Computed values

## polar orthorhombic (Pca21) Hf0.5Zr0.5O2 with N on 1.56% of the anion sites and F on 1.56% of the anion sites, fully relaxed, single Hf16Zr16O62NF SQS
DFT (LDA) results
remark: not checked against measurements
bulk modulus (Voigt–Reuss–Hill average): 233 GPa
Hill-averaged shear modulus: 114 GPa

## beta-Si3N4, antimony-on-nitrogen substitution, N site surrounded by 3 Si atoms averaging 1.74 Å away, m_tot(q = +3) = 1 μB, m_tot(q = +2) = 0 μB, q = +2 not in its ground-state configuration
hybrid DFT (HSE06) results
remark: it has rearranged away from the named sites
E(3+/2+) - E_VBM: 0.52 eV
E_CBM - E(3+/2+): 5.25 eV

## HfO2(-111) (monoclinic, clean surface), ordered monolayer of the sulfonic acid C4H10O3S (R-SO3H → RSO3* + H*, R = butyl, H* on a surface anion), areal density 4.58 nm⁻², 2-molecule supercell
BEEF-vdW on rev-vdW-DF2 geometries results
remark: not checked against measurements
SAM formation energy per molecule vs the unfunctionalized surface and gas-phase precursor (negative if exothermic): -2.05 eV

## bare W(110), reaction [C4H11OSi]* + Hf(NMe2)4 → NMe2* + [C4H11OSi]Hf(NMe2)3* (Hf(NMe2)4 = tetrakis(dimethylamido)hafnium) at a full inhibitor layer of methoxytrimethylsilane (bound by SiMe3(OMe) → SiC4H11O* + ½ H2; 2.7 per nm²), 1.48 nm² cell, gas at 10 Pa
transition-state theory on r²SCAN+rVV10 results
remark: not checked against measurements; an unconfirmed saddle; the product can fall back, so it assumes a further step that takes 1 s; with estimated vibrations
lg(r_net / s⁻¹) per site, competing pathways excluded, T = 150 °C: -26.0
lg(r_net / s⁻¹) per site, competing pathways excluded, T = 250 °C: -24.8
lg(r_net / s⁻¹) per site, competing pathways excluded, T = 350 °C: -23.9

## Si(100)-2×1 with both atoms of every dimer capped by a single H, reaction Si-H* + AlEt3 → Si-AlEt2* + C2H6 (ligand exchange on a hydrogen-ended surface), lateral cell area of 1.18 nm²
ωB97M-V//r²SCAN+rVV10 results
remark: not checked against measurements
barrier height referenced to the adsorbed state: 1.13 eV
transition state energy with respect to the isolated reactants: 0.34 eV
reverse barrier height with respect to the products in their adsorbed state: 1.55 eV
overall kinetic barrier for reaction and desorption (largest cumulative climb between any state and a later one): 1.13 eV

## 4H-SiC, fluorine–silicon complex (F_i–Si_C), 4H structure, net charge +1, Cs-symmetric geometry
DFT (r2SCAN) results
interatomic distance d_F–Si from the defect F, averaged over 2 adjacent Si atoms: 1.656 Å
smallest bond length r(Si–F) at the defect centre: 1.642 Å
net μ_spin: 0 Bohr magnetons

## transition structure for the gas-phase conversion of C6H5NH2 and Si(OCH3)(OSiH3)3 into Si(OH)(OSiH3)3 and C6H5NHCH3, singlet path; second reactant: a molecular model of a methoxy group; surface modeled: silica
ωB97X-D3(BJ) results
length of the developing carbon–nitrogen bond: 2.17 Å
Mayer bond order of the incipient C···N bond: 0.38

## amorphous In-Ga-Zn oxide (In:Ga:Zn = 1:1:2), O atom (neighbours Zn at 1.94 Å (which has 4 O), Zn at 1.97 Å (4 O), Zn at 1.99 Å (4 O), In at 2.25 Å (6 O)), defect-free, quenched sample 3, 1 eV broadening, energy scale calibrated to ZnO's measured peak
r²SCAN with half a core hole results
remark: not checked against measurements; a learned potential made the glass
oxygen K-edge photoabsorption cross section at peak 1 of 3: 0.96 Mb
σ_abs at O K-edge peak 2 of 3: 1.26 Mb
O K-edge XANES peak cross-section (peak 3 of 3): 0.52 Mb

## gas-phase ion-pair formation e⁻ + B(vinyl)Cl2 → BCl2⁺ + C2H3⁻ + e⁻
r²SCAN-D4//ωB97X-D3(BJ) results
remark: not checked against measurements
thermochemical threshold at 0 K: 11.64 eV

## gaseous Ga(OAc)2, name: bis(acetato)gallium
binary-encounter-Bethe (BEB) theory on Hartree-Fock orbitals with an ωB97M-V threshold results
remark: not checked against measurements
electron-impact TICS at 70 eV: 15.5 Å²
electron-impact TICS at 100 eV: 15.8 Å²
electron-impact TICS at 200 eV: 13.6 Å²
electron-impact TICS at 500 eV: 8.55 Å²
electron-impact TICS at 1000 eV: 5.38 Å²

## Al (space group Fm-3m), Re replacing Al at the coherent twin interface with (111) twin plane
RPBE on rescaled r²SCAN geometries (VASP) results
remark: not checked against measurements; the reference site may not be converged
E_seg at the site nearest the fault plane, negative for binding: -0.024 eV

## aqueous cleavage of the Si-O bond of Si(OH)-O at a corner of the cube Si8O12, whose other corners bear H (a cluster model of SiO2) by HF2⁻, 3 additional explicit H₂O, etchant at 1 mol L⁻¹, associative reaction path
r²SCAN-D4/SMD//B3LYP-D4 results
remark: this method missed its lab check
reactant-complex free energy at 25 °C, referenced to the free reactants: 12.3 kJ/mol
ΔG of the adduct intermediate with respect to the separate reactants at 25 °C: 6.9 kJ/mol
ΔG_TS2 (Si-O breaking + H transfer, T = 25 °C, relative to the free reactants): 45.8 kJ/mol
G(product complex) − G(separated reactants) at 25 °C: 3.1 kJ/mol

## organosilicate glass (SiCOH) with CH3/Si = 1 (Si22C22O33H66 model), one He atom, at the bottleneck of one simulation cell, centered 1.33 Å from the nearest atom of the unperturbed glass, shortest guest–host contact He···H 2.20 Å
transition-state theory on r²SCAN+rVV10 results
remark: not checked against measurements; the glass is a bond-switching model; uncertain by an order of magnitude or more; a real film may be far more permeable
common logarithm of that cell's permeation coefficient in mol/(m s Pa) for a dilute gas at 25 °C: -16.4
common logarithm of that cell's permeation coefficient in mol/(m s Pa) for a dilute gas at 200 °C: -15.1
common logarithm of that cell's permeation coefficient in mol/(m s Pa) for a dilute gas at 400 °C: -14.4

## neutral Cs atom interacting with a neutral Bi atom in vacuum, energies in the center-of-mass system, collision at zero impact parameter, lowest state found
scalar-relativistic Hartree-Fock results
remark: not checked against measurements
distance of closest approach at 300 eV: 1.078 Å
distance of closest approach at 1000 eV: 0.803 Å
distance of closest approach at 3000 eV: 0.585 Å

## Ge_P point defect in unsupported 1L black phosphorus
dielectric-dependent range-separated hybrid r²SCAN results
remark: depends on the cell's size; a charge is only barely stable; such values missed their lab check
E(+/0) - E_VBM: 0.04 eV
E_CBM - E(+/0): 2.11 eV
vacuum-referenced (+1/0) charge transition level: -5.72 eV

## La2Ru3Ge5 (space group Ibam), geometry optimized at the r²SCAN level, axis convention c < a < b
r²SCAN + Boltzmann transport with a constant relaxation time results
remark: this method missed its lab check on Hall coefficients for a constant mean free path; so anisotropic that a polycrystal's value can lie far from the mean
295 K ordinary Hall coeff. (low field, B along a, − for electrons, + for holes): 11.9 ×10⁻¹⁰ m³/C
ordinary Hall coefficient R0 at 295 K in a weak field parallel to b (negative for electron-like carriers): 44.4 ×10⁻¹⁰ m³/C
low-field ordinary RH (295 K, H ∥ c): -1.62 ×10⁻¹⁰ m³/C
orientationally averaged weak-field ordinary Hall coefficient at 295 K: 18.2 ×10⁻¹⁰ m³/C

## gas-phase dissociative electron attachment e⁻ + SiCl(OMe)2 → SiCl(OMe)⁻ + OCH3
B2GP-PLYP-D3(BJ)//ωB97X-D3(BJ) results
remark: not checked against measurements
thermochemical threshold at 0 K: 2.52 eV

## Li2ZnGe (space group P63/mmc), r2SCAN-relaxed structure
PBEsol + Boltzmann transport with a constant mean free path results
remark: the same calculation in r2SCAN missed its lab check; so anisotropic that a polycrystal's value can lie far from the mean
295 K ordinary Hall coeff. (low field, B along a, − for electrons, + for holes): -19.9 ×10⁻¹⁰ m³/C
low-field ordinary RH (295 K, H ∥ c): 21.0 ×10⁻¹⁰ m³/C
orientationally averaged weak-field ordinary Hall coefficient at 295 K: -6.30 ×10⁻¹⁰ m³/C

## Si dangling bond back-bonded to three O atoms near the interface of SiO2 on the polar (0001) and (000-1) faces of 4H-SiC, 4.6 Å into the amorphous SiO2 from interface 1, the Si face, (0001), of 4H-SiC against SiO2, total charge 0, reaction: Si• + NH3 → Si-NH2 + H
r²SCAN + harmonic transition-state theory results
remark: one path at one site in one model; the bonds that change differ from those named; only H's modes are counted; no tunnelling; not checked against measurements
kH/kD for the reverse reaction at 125 °C: 1.2
kH/kD for the reverse reaction at 400 °C: 1.4

## aqueous [AsO2(OH)]²⁻, trigonal pyramidal, singlet
B3LYP-D4/C-PCM with no outer waters results
O-H bond distance (most positive H): 0.971 Å
zero-point energy: 44.6 kJ/mol
coordination number of arsenic: 3

## Rh (space group Fm-3m), one fluorine atom captured by a single vacancy, fluorine uptake from HF with H2 evolution, at a site bordered by 9 Rh, counting the cost of creating the vacancy
r²SCAN+rVV10 on rescaled r²SCAN geometries results
remark: not checked against measurements
solution energy without ZPE correction: 3.80 eV
impurity solution energy after r2SCAN zero-point correction: 3.71 eV

## an isolated pair of neutral Cl and Ir atoms, lowest electronic state found, classical scattering by the repulsive part of the potential, by centre-of-mass energy
scalar-relativistic ωB97M-V results
remark: not checked against measurements
σm at 100 eV: 4.02 Å²
σm at 300 eV: 2.59 Å²
σm at 1000 eV: 1.41 Å²
σm at 3000 eV: 0.727 Å²

## unsupported 6-cation-layer (001) slab cleaved from ferroelectric o-ZrO2 (Pca21), polar axis: c, biaxial strain: -1.5%, adsorbates: none, face labels: by as-cut polarization
r²SCAN+rVV10 results
remark: not checked against measurements; the film left that phase as it relaxed, and what it became depends on the search
average metal–oxygen bond distance for O bonded to 2 cations at the negatively poled surface: 2.03 Å
mean Bader charge qB of oxygen with 2 cation neighbours at the negatively polarised face: -1.27 e
average metal–oxygen bond distance for O bonded to 4 cations at the negatively poled surface: 2.26 Å
mean Bader charge qB of oxygen with 4 cation neighbours at the negatively polarised face: -1.34 e

## an isolated pair of neutral S and Ti atoms, lowest electronic state found, relative to the separate atoms
scalar-relativistic r²SCAN results
remark: not checked against measurements; r2SCAN's free Ti atom has a configuration that isn't the lowest in CCSD(T)
pair interaction energy at an interatomic distance of 1.4 Å: 9.303 eV
pair interaction energy at an interatomic distance of 1.5 Å: 3.824 eV
pair interaction energy at an interatomic distance of 1.6 Å: 0.100 eV
pair interaction energy at an interatomic distance of 1.8 Å: -3.876 eV

## amorphous InGaZnO4 of low density (4.75 g/cm³), O atom (bonded to 2 In and 1 Zn; 2.53 Å from the defect) at interstitial H (charge -1; as H on metal; nearest metals In at 1.9 Å, In at 2.1 Å, In at 2.8 Å, In at 2.8 Å and Zn at 2.9 Å)
LAK on r²SCAN geometries results
remark: such values missed their lab check; a learned potential made the glass; the structure isn't a minimum in HSE06; usually not the lowest form at this charge
¹⁷O quadrupole coupling C_Q (eQV_zz/h): 4.65 MHz

## Zr5CuSn3 (space group P63/mcm), r2SCAN structure
DFT-PBEsol results
⟨vF⟩: 2.72 ×10⁵ m/s

## interstitial F in a stack of orthorhombic Hf0.5Zr0.5O2 between TiN(111) electrodes with 5.6 more O per nm², N = 6.3×10¹³ cm⁻², inside the electrode at 1.6 Å from interface 1
hybrid DFT (HSE06) results
remark: one site in one model; the defect moves or rebonds away from this site; run without spin
Bader charge on F: -0.89 e

## CHNH adsorbed on the Si-terminated TaSi2(10-12) surface
rev-vdW-DF2 results
remark: this method missed its lab check
formation energy E_f with respect to gaseous CH4, NH3 and H2: 0.83 eV

## amorphous TiO2 with 4.1 OH/nm², reaction C5H13O2Si* + H* → C3H8 + C2H6O2Si* at a full inhibitor layer of trimethoxy(propyl)silane (bound by Si(nPr)(OMe)3 + H* → SiC5H13O2* + CH4O; 2.0 per nm²), slab cell with a surface area of 1.46 nm²
transition-state theory on r²SCAN+rVV10 results
remark: this method missed its lab check on layers' densities and losses; a higher saddle may lie on the way; one patch of a glass that a learned potential made; other bonds change too
Arrhenius activation energy of the forward reaction at 250 °C: 1.80 eV
common logarithm of the preexponential factor (in s⁻¹) of the forward rate constant at 250 °C: 13.4
decadic logarithm of the rate constant for the forward step in s⁻¹ at 250 °C: -4.0
log10(k_rev/s⁻¹) at 250 °C: -6.6

## wurtzite GaN with 29.2% Sc on the cation sublattice, fully relaxed, single Ga34Sc14N48 SQS
r²SCAN+rVV10 results
cell volume normalized per cation site: 24.23 Å^3
c-to-a ratio: 1.583
internal parameter u averaged over the cell: 0.3846

## tetragonal (P42/nmc) Hf0.5Zr0.5O2 doped with Si on 3.12% of the cation sites, plus uncompensated vacancies on 3.12% of the O sites, fully relaxed, single Zr16Hf15SiO62 SQS
DFT (r2SCAN) results
remark: not checked against measurements; the tetragonal cell is distorted, and is tetragonal only on average
computed Eg (counting any defect levels): 1.02 eV

## F-atom loss on electron ionization of gaseous NbF4 (products: NbF3⁺ + F + 2 e⁻)
CCSD(T)//ωB97X-D3(BJ) results
remark: not checked against measurements
thermochemical threshold at 0 K: 14.03 eV